DD-PBE0 gives interstitial hydrogen in low-density amorphous InGaZnO4 (4.75 g/cm³) (sample-averaged, EF = CBM, ½H2 reference) (remark: a learned potential made the glass; the activation energy is too high, to judge by measurements) a formation plus migration energy for long-range diffusion, from the lowest-energy site, charge state +1 of 1.12 eV.

HISS gives hydrogen interstitial in a-SnO2 (model 2 (156 atoms/cell), Fermi level at EC, reservoir ½H2) (remark: a learned potential made the glass; the activation energy is too high, to judge by measurements on In-Ga-Zn oxides) a formation plus migration energy for long-range diffusion, from the lowest-energy site, charge state +1 of 0.02 eV.